Task: estimate the rev-vdW-DF2 with HSE06 band edges result for Cu substituting for Pb (Cu_Pb) in Pb2ZrTiO6 (R3m) (site 3a, first shell 9 × O at 2.77 Å on average, μ_i = μ_i(elemental)) (remark: not checked against measurements).
Answer: formation energy (E_F = E_g/2) 1.99 eV and ground-state defect charge for E_F − E_V = E_g/2 -1 e

Task: estimate the r2SCAN with HSE06 band edges result for Gd substituting for Zr (Gd_Zr) in ordered Hf0.5Zr0.5O2 (P-1) (ordered compound, μ_i set to the pure elements) (remark: the guest's 4f shell is frozen; not checked against measurements).
Answer: formation energy (E_F = E_g/2) 1.28 eV and ground-state defect charge for E_F − E_V = E_g/2 -1 e

Task: estimate the rev-vdW-DF2 with HSE06 band edges result for interstitial Cl (Cl_i) in InSb-I (each chemical potential set to the energy per atom of the pure element) (remark: an unsure finite-size correction; a lower state may be missing; not checked against measurements).
Answer: formation energy (E_F = E_g/2) -0.22 eV and ground-state defect charge for E_F − E_V = E_g/2 1 e

Q: What does rev-vdW-DF2 with HSE06 band edges give for interstitial Mg in B-Ta2O5 (C2/c) (with the pure elements as reservoirs) (remark: a lower state may be missing; not checked against measurements)?
A: The formation energy (E_F = E_g/2) is -4.28 eV and the ground-state defect charge for E_F − E_V = E_g/2 is 2 e.

Q: What does r2SCAN with HSE06 band edges give for Mo substituting for Al (Mo_Al) in wurtzite AlN (each chemical potential set to the energy per atom of the pure element) (remark: not checked against measurements)?
A: The formation energy (E_F = E_g/2) is 4.63 eV and the ground-state defect charge for E_F − E_V = E_g/2 is 1 e.

Task: estimate the r2SCAN with HSE06 band edges result for Mo on Ga's site in CuAu-ordered GaAlAs2 (P-4m2) (an ordered alloy, with the pure elements as reservoirs) (remark: not checked against measurements).
Answer: formation energy (E_F = E_g/2) 2.71 eV and ground-state defect charge for E_F − E_V = E_g/2 1 e

Q: What does rev-vdW-DF2 with HSE06 band edges give for H on O's site in ZrO2 (Pca21) (on the 4a site with 3 Zr + 1 O neighbours at a mean 2.23 Å, with the pure elements as reservoirs) (remark: not checked against measurements)?
A: The formation energy (E_F = E_g/2) is 3.94 eV and the ground-state defect charge for E_F − E_V = E_g/2 is 1 e.

Task: estimate the rev-vdW-DF2 with HSE06 band edges result for interstitial P (P_i) in wurtzite InN (each chemical potential set to the energy per atom of the pure element) (remark: an unsure finite-size correction; a lower state may be missing; the guest may have taken a host atom's site; not checked against measurements).
Answer: formation energy (E_F = E_g/2) -0.04 eV and ground-state defect charge for E_F − E_V = E_g/2 5 e